Simulation summary

According to HSE06, a Zr atom (bonded to 7 O at 2.01 to 2.60 Å; 3.0 Å from the defect's centre; 0.8 Å into the amorphous ZrO2 from the interface) at an O vacancy (charge 0; 2.8 Å into the amorphous ZrO2 from the interface) in a stack of ZrO2 on SiO2 (both amorphous) (remark: one small model of the interface; includes a wider rearrangement of the stack; atoms move off their sites) has a ground-state IAO charge of Zr of 1.28 e.
According to HISS, a Si3≡Si• dangling bond near the Al2O3/Si(001) interface (0.5 Å into the Si from interface 2, the lower (001) face of Si against Al2O3, total charge 0, reaction: Si-H → bare Si + H on a nearby anion) (remark: one path at one site in one model; the same calculation in HSE06 missed its lab check) has an E_a,fwd of 2.17 eV, an activation energy of the reverse reaction of 0.93 eV and an E_FS − E_IS of 1.24 eV.
At the HSE06 level, Al on Ga's site next to F on N's site in wurtzite GaN in P63mc (charge +1, spin 1/2, about Cs symmetry, nucleus: Ga with 4 N at 1.94 to 1.95 Å, 3.13 Å from the atom with the most spin, mean of 2 alike) (remark: this charge is never the stable one; the isotropic part lacks core polarization) shows an isotropic hyperfine parameter a(⁶⁹Ga) of 53.6 MHz and a Ga-69 dipolar hyperfine constant A_dip (A∥ = A_iso + 2A_dip) of 2.54 MHz.
According to DD-PBE0 on HSE06 geometries, zinc substituting for silicon in zincblende Si0.5Ge0.5 (an ordered alloy, charge 0, spin 1, about C3v symmetry, nucleus: Si with 4 Ge at 2.40 Å, 6.04 Å from the atom with the most spin, mean of 6 alike) (remark: probably depends on the cell's size) has a spin density integrated over the atom's Voronoi cell of 0.014 electrons.
At the r2SCAN level, rhodium substituting for aluminum in AlCV2 in #194 shows an atomic magnetic moment of rhodium of 0 μ_B, a relaxation volume ΔV_rel of 1.3 Å^3, a minimum Rh-V distance of 2.75 Å and a minimum Rh-Al distance of 2.77 Å.
According to RPBE//rev-vdW-DF2, the reaction Mo(CH2CHCH2)Cp(CO)2* + O* → Mo(CH2CHCH2)(CO)2* + cyclo[CH(O)CHCHCHCH]* on Mo(111) (remark: this method puts whole depositions too far uphill) has a reaction energy with each species adsorbed separately of 0.23 eV.
According to LAK on r2SCAN geometries, a Zn atom (bonded to 4 O; 3.59 Å from the defect) at interstitial H (charge -1; as H on metal; nearest metals Zn at 1.6 Å, Zn at 1.7 Å, In at 2.9 Å, In at 3.3 Å and Zn at 3.6 Å) in amorphous In-Zn oxide (In:Zn = 2:1) (remark: such values missed their lab check; a learned potential made the glass; usually not the lowest form at this charge; includes a lasting rearrangement of the glass) has a nuclear quadrupole coupling constant C_Q of ⁶⁷Zn of 21.9 MHz.
According to r2SCAN, InGaZnO4 (space group R3m) with 1% F substitution on the O sublattice (4.9×10²⁰ cm⁻³) (crystal with Ga and Zn in separate layers, periodic array of neutral dopants, site beside 1 Ga and 3 Zn, at the undoped r2SCAN lattice, a competing form, moved to the site beside 1 Ga and 3 In, site symmetry 3m) (remark: not checked against measurements) has a relative energy ΔE with respect to the lowest-energy configuration of site symmetry 3m of 0.13 eV, an avg. NN bond length at the F atom of 2.277 Å, a min. NN distance of F of 2.205 Å, a length of the longest bond between fluorine and its nearest neighbours of 2.301 Å and a displacement of the F atom from its ideal lattice site of 0.02 Å.
At the HSE06 level, As on Ge's site next to F on O's site in rutile GeO2 in P42/mnm (charge +1, spin 1/2, about Cs symmetry, nucleus: O with 2 Ge at 1.86 to 1.93 Å and 1 As at 1.90 Å, 1.9 Å from the atom with the most spin) (remark: this charge is never the stable one) shows a ¹⁷O principal hyperfine coupling constant (smallest in magnitude) of -75.0 MHz, a ¹⁷O HFC principal value A_ii (second largest in magnitude) of -75.4 MHz, an oxygen-17 hyperfine interaction tensor eigenvalue farthest from zero of -134 MHz and a core-polarization contribution to the ¹⁷O isotropic hyperfine coupling constant of 14.9 MHz.
At the PBEsol on HSE06 geometries level, lutetium substituting for hafnium paired with tantalum substituting for hafnium in monoclinic HfO2 (charge -1, spin 1/2, about C1 symmetry, nucleus: O with 3 Hf at 2.11 to 2.27 Å and 1 Ta at 2.20 Å, 2.2 Å from the atom with the most spin) (remark: the sign means little, as η is near 1) shows an e²qQ/h for ¹⁷O of 0.99 MHz.
At the RPBE//rev-vdW-DF2 level, the loss of one H atom from adsorbed CH3CH2OH to the Ru(0001) surface, leaving CH3CH2O* and H*, at a fluorine precoverage of 11.8 atoms per nm² (periodic surface cell of 1.02 square nanometres) (remark: not checked against measurements) shows a reaction energy with each species adsorbed separately of 1.37 eV.
At the rev-vdW-DF2 level, adsorbed Ni atom on the Si-terminated (111) surface of NiSi2 carrying 10.4 preadsorbed Si per nm² (periodic surface cell of 1.15 square nanometres) shows a net charge of the adsorbed species by Bader analysis of -0.31 e, an adsorption-induced work function change of 0.05 eV and a maximum harmonic vibrational wavenumber of the adsorbate of 194 cm^-1.
According to LAK on r2SCAN geometries, an O atom (bonded to 2 In and 2 Zn; 3.91 Å from the defect) at an O vacancy holding one H (charge -1; as H on metal; the missing O was bonded to 1 In and 3 Zn; nearest metals Zn at 1.5 Å, Zn at 1.9 Å, In at 2.2 Å, Zn at 2.7 Å and Zn at 2.9 Å) in amorphous indium-zinc oxide (1:3 In:Zn) (remark: such values missed their lab check; a learned potential made the glass; it may ionize in a larger cell; metals trap two of the electrons, and in HSE06 such forms are almost never as stable as charge +1) has a C_Q(¹⁷O) of -2.03 MHz.
At the harmonic transition-state theory on r2SCAN+rVV10//rev-vdW-DF2 level, the surface step C2H5* → CH3* + CH2* on molybdenum/silicon-terminated tetragonal MoSi2(110) (remark: the same calculation in rev-vdW-DF2 missed its lab check on barriers) shows a log₁₀ of the forward rate constant k_f (s⁻¹) at 200 °C of -2.9, a log₁₀ of the forward rate constant k_f (s⁻¹) at 300 °C of -0.1, a log₁₀ of the forward rate constant k_f (s⁻¹) at 400 °C of 1.8 and a log10 of the site-normalized backward rate constant in s⁻¹ at unit coverages, 300 °C of -2.0.
At the LC-ωPBE-D3(BJ)/SMD//B3LYP-D4 level, the aqueous cleavage of the Ge-O bond of GeH2(GeH3)-OH (a cluster model of germanium) by F⁻ (3 further explicit waters, etchant at 1 mol/L, associative path) (remark: this method missed its lab check; rough, as its top isn't a saddle) shows a log10 of the Eyring rate constant per bond (s⁻¹) at 25 °C and 1 M etchant of -2.9.
At the LAK ΔSCF on r2SCAN geometries level, a W atom (bonded to 1 O at 2.03 Å, 8 W at 2.58 to 3.26 Å and 1 Al at 3.22 Å; 2.1 Å from the defect's centre; in the electrode's outer plane) at an O vacancy (1.4 Å outside the electrode's outer plane) in a stack of W(110)/a-Al2O3/W(110) stack with 6.2 extra O atoms per nm² (remark: atoms' shifts narrowly missed their lab check; one small model of the interface; the stack has a lower, rebuilt form) shows a W 4f7/2 XPS peak position in binding energy (E_F = 0, calibrated to one measured peak) of 31.04 eV and an E_B(W 4f) − mean E_B(W 4f, defect-free electrode interior) of -0.15 eV.
According to HSE06 on r2SCAN geometries, a hydroxyl's O at interstitial H (charge -1; with two electrons trapped on metals) in amorphous InGaZnO4 generated with a cooling rate of 3 K/ps (remark: such values missed their lab check; a learned potential made the glass; some sites may ionize in a larger cell; some sites aren't minima in HSE06; most sites include a lasting rearrangement of the glass; most sites are probably less stable than at charge +1) has a mean abs(C_Q) of ¹⁷O over 33 sites of 5.64 MHz, a ¹⁷O C_Q magnitude (min of 33 sites) of 3.16 MHz, a largest absolute ¹⁷O quadrupole coupling constant C_Q among 33 sites of 7.66 MHz, a standard deviation (1σ) of the magnitude of the ¹⁷O quadrupolar coupling constant C_Q over 33 sites of 1.14 MHz, a mean magnitude of the ¹⁷O quadrupolar coupling constant C_Q over the 4 sites coordinated by 1 Ga and 1 Zn of 6.30 MHz and a mean magnitude of the ¹⁷O quadrupolar coupling constant C_Q over the 4 sites coordinated by 2 In and 1 Zn of 4.82 MHz.
At the HSE06 on r2SCAN+rVV10 geometries level, polar orthorhombic (Pca21) ZrO2 with V on 3.12% of the cation sites and N on 1.56% of the anion sites (stress-free, one quasi-random Zr31VO63N cell, uniform polarization reversal through the tetragonal structure) shows a calculated bandgap energy (at the transition state) of 3.6 eV.
At the PBE0-D3(BJ) on r2SCAN+rVV10 geometries level, the reaction Si-CH3 + H2S → Si-SH + CH4 of one molecule with one Si-CH3 bond in organosilicate glass (SiCOH) with one methyl group to each Si (modelled as Si22C22O33H66) (at one 1.85 Å bond picked for a low product, with the attacked Si bonded to 2 O and 2 C, and the leaving C to 3 H and 1 Si at angles of 111°, 111° and 112° to the bond) (remark: not checked against measurements; the glass is a bond-switching model) shows an encounter complex energy relative to the infinitely separated molecule and glass of -0.25 eV.
According to TASK, interstitial O near the interfaces of the Hf0.5Zr0.5O2/SiO2 stack on Si(001) (0.1 Å from interface 4 into the Si, lower (001) Si face in contact with SiO2, 2×Si bonds for Q = 0, 2×Si bonds for Q = -2) (remark: one site in one model; the defect moves or rebonds away from this site; not converged with the cell's size; its depth differs with its charge; the same calculation in HSE06 missed its lab check) has a disproportionation energy U_eff for 2 D^q → D^(q+1) + D^(q−1), q = -1 of 0.04 eV.
At the HISS level, interstitial O in amorphous In-Ga-Zn-O with an In:Ga:Zn atomic ratio of 1:2:1 (at a site where it rests at charge 0 as a peroxide ion, with O bonded to In at 2.11 Å, Zn at 2.11 Å, and O bonded to Ga at 1.85 Å, In at 2.32 Å) (remark: a learned potential made the glass; not checked against measurements, and a related check on crystals missed; a single hole may be bound too weakly; one site in one model) shows a double acceptor level (-/2-) above E_v of 1.82 eV.
According to RPBE//rev-vdW-DF2, CH3C(O)CHCCH2 adsorbed on Al/Ru-terminated RuAl(110) (remark: the same calculation in rev-vdW-DF2 missed its lab check on binding energies) has a ΔG_ads (harmonic approximation, 200 °C, 10 Pa) of -0.22 eV, a ΔG_ads (harmonic approximation, 300 °C, 10 Pa) of 0.10 eV and a ΔG_ads (harmonic approximation, 400 °C, 10 Pa) of 0.41 eV.
At the rev-vdW-DF2 level, an adlayer of atomic Cl on Al/Cu-terminated η2-CuAl(001) (axes b < c < a) (1.23 nm² cell) (remark: the surface itself rearranges; may be far too high, as forms that rebuild the surface were set aside) shows a work function of the adsorbate-covered surface at 10.6 per nm² of 5.56 eV and a q_Bader per adsorbate (average, 10.6 nm⁻²) of -0.76 e.
At the ωB97M-V/C-PCM//B3LYP-D4 with no outer waters level, the electrode reaction [WO2Cl2(OH)2]²⁻ + H⁺ + e⁻ = [WOCl2(OH)3]²⁻ (aq) (remark: the same calculation in ωB97M-V/SMD missed its lab check) shows a standard electrode potential relative to the standard hydrogen electrode (SHE) of -0.54 V.
According to a mean-field microkinetic model on r2SCAN+rVV10//rev-vdW-DF2 (worse than guessing on published processes), Ti5Si3 thermal ALD with alternating TiF4 and SiH3CH3 pulses, TiF4 first, on Ti5Si3(0001) with mixed Si–Ti termination (doses: 10 Pa for 2 s then 100 Pa for 10 s, with 5 s purges) (remark: this model missed its lab check; saturation is unsure, as dense layers rebuild the surface; no growth of Ti5Si3, with solid SiC favoured; that may be false, as this functional puts deposition too far uphill) has a net areal density of Si atoms added per cycle at 300 °C of 0.00 atoms/nm² and a net areal density of Ti atoms added per cycle at 300 °C of 0.00 atoms/nm².
At the PBEsol on r2SCAN geometries level, Cd on N's site in NbN in P-6m2 (rich limits set by the pure elements or spontaneous vacancies, ignoring other compounds) (remark: not checked against measurements; a structure wasn't relaxed in its final electronic state) shows a dissolution energy of Cd from bulk Cd (Nb-rich) of 9.82 eV and a dissolution energy of Cd from bulk Cd (N-rich) of 12.49 eV.
At the rev-vdW-DF2//r2SCAN+rVV10 level, the reaction 1/2 I2(g) → I(surface) on initially unpassivated tungsten (110) surface with iodine adsorbed to an areal density of 4.7 atoms/nm² (in-plane supercell area: 0.85 nm2) (remark: r2SCAN+rVV10 missed its lab check) shows a mean energy change of the reaction on going from zero to this coverage of -2.48 eV and an average ΔE of reaction over the coverage range from 3.5 per nm² to the present coverage of -2.49 eV.
According to r2SCAN on r2SCAN+rVV10 geometries, the reaction Si-O + CH3OH → Si-OCH3 + H-O of one molecule with one Si-O bond in a-SiO2 (1 OH per 6 Si, Si36O75H6 supercell) (at a typical Si–O–Si linkage of 132°, breaking bond 1.64 Å, target Si bonded to 4 O, leaving O to 2 Si) (remark: the same calculation in r2SCAN+rVV10 missed its lab check on reaction energies; the glass is a bond-switching model; includes a lasting rearrangement of the glass) has a ΔE_rxn (vs. free molecule + empty glass, negative = favourable) of 1.06 eV.
According to ωB97M-V/SMD//B3LYP-D4, Zr-O bond breaking by F⁻(aq) in ZrO2 modeled as a Zr(OH)F2-OZr(OH)3 cluster (microsolvated by 3 additional H2O, etchant at 1 M, associative route (new group binds the metal first), not the lowest identified) (remark: this method missed its lab check; the metal has fewer neighbors than in many solids, so may react far more easily than its film; the metal may hold too few waters; ωB97M-V's barriers on metals are below measured ones; forms with a further bridge, which can be much lower, were left out) has a ΔG‡(25 °C, largest rise from reactants or any earlier minimum) of 63.5 kJ/mol.
According to r2SCAN on HSE06 geometries, silver substituting for titanium in tetragonal O3SrTi in #140 (charge -2, spin 1/2, about Ci symmetry, nucleus: Ti with 6 O at 1.80 to 2.02 Å, 3.89 Å from the atom with the most spin, mean of 2 alike) (remark: some of the distortion may be the host's own) has a spin density integrated over the atom's Voronoi cell of 0.012 electrons.
According to HSE06, manganese substituting for aluminum in AlN (charge 0, spin 2, about C3v symmetry, nucleus: Al with 4 N at 1.89 to 1.92 Å, 4.93 Å from the atom with the most spin) (remark: the isotropic part lacks core polarization) has an aluminum-27 A-tensor principal value closest to zero of 0.08 MHz, an aluminum-27 A-tensor principal value ranked second by magnitude of 0.08 MHz and an aluminum-27 A-tensor principal value with the largest magnitude of 0.53 MHz.
At the r2SCAN with HSE06 band edges level, an interstitial manganese atom in ordered In0.5Al0.5P in #115 (each chemical potential set to the energy per atom of the pure element) (remark: a lower state may be missing; not checked against measurements) shows a ΔH_f (E_F = E_VBM + E_g/2) of 1.21 eV and an energetically most favorable charge state, Fermi level halfway between VBM and CBM of 2 e.